{"compound": "NaSbF6", "space_group": "Fm-3m", "system": "-1.5% uniaxial strain along [111]", "method": "GGA-PBEsol", "strain energy Es [meV atom⁻¹]": 0.348, "uniaxial stress (+ tensile, − compressive) [GPa]": -0.202}
{"compound": "L12 MgAg₃", "system": "(001) in-plane biaxial strain of -2.4%, no out-of-plane cell relaxation", "method": "GGA-PBE", "remark": "doubtful", "strain energy Es [meV atom⁻¹]": 12.50}
{"compound": "NaCl-type lithium iodide", "system": "(001)-plane biaxial strain: -1.5%", "method": "GGA-PBEsol", "strain energy Es [meV atom⁻¹]": 1.993, "mean biaxial stress (tension positive) [GPa]": -0.803}
{"compound": "rock-salt barium monoselenide", "space_group": "Fm3̄m", "system": "(001) in-plane biaxial strain of +2%, no out-of-plane cell relaxation", "method": "SCAN", "strain energy Es [meV atom⁻¹]": 7.873, "mean biaxial stress (tension positive) [GPa]": 1.812}
{"compound": "ordered Mg₀.₇₅Zn₀.₂₅O", "space_group": "P4/mmm", "system": "(001)-plane biaxial strain: -0.8%", "method": "PW91", "strain energy Es [meV atom⁻¹]": 1.079, "mean biaxial stress (tension positive) [GPa]": -2.251}
{"compound": "orthorhombic ferrous disulfide", "system": "uniaxially strained by +3% along [001]", "method": "GGA-PBEsol", "strain energy Es [meV atom⁻¹]": 9.941, "uniaxial stress (+ tensile, − compressive) [GPa]": 8.271}
{"compound": "Al₂BAs₃", "space_group": "P3m1", "system": "under +3.6% shear between [11̄00] and [0001]", "method": "GGA-PBEsol", "strain energy Es [meV atom⁻¹]": 3.119, "shear stress τ [GPa]": 1.378}
{"compound": "rhombohedral germanium(II) telluride", "system": "(0001)-plane biaxial strain: -1%", "method": "r²SCAN", "strain energy Es [meV atom⁻¹]": 1.679, "mean biaxial stress (tension positive) [GPa]": -0.943}
{"compound": "Ti₂CSn MAX phase", "system": "+2% uniaxial deformation along [0001], cell otherwise fixed", "method": "PET-OMat-S (machine-learned potential)", "strain energy Es [meV atom⁻¹]": 4.554, "uniaxial stress (+ tensile, − compressive) [GPa]": 4.644}
{"compound": "fluorite cadmium difluoride", "system": "(001)-plane biaxial strain: +0.8%", "method": "GGA-PBEsol", "strain energy Es [meV atom⁻¹]": 0.979, "mean biaxial stress (tension positive) [GPa]": 1.544}
{"compound": "rock-salt PbSe", "space_group": "Fm-3m", "system": "-1.5% biaxial strain in the (111) plane, other dimensions held", "method": "GFN1-xTB (tight binding)", "strain energy Es [meV atom⁻¹]": 7.673, "mean biaxial stress (tension positive) [GPa]": -3.256}
{"compound": "zinc-blende gallium monoarsenide", "system": "uniaxially strained by -0.5% along [110]", "method": "GFN1-xTB (tight binding)", "strain energy Es [meV atom⁻¹]": 0.156, "uniaxial stress (+ tensile, − compressive) [GPa]": -0.402}